| formula | space group | method | cell volume per atom [Å3/atom] |
|---|---|---|---|
| Cs2NiI4 | P4/mmm | r2SCAN+rVV10 | 48.5 |
| Cs₃TaSnAs₄ | C2/m | r2SCAN | 42.6 |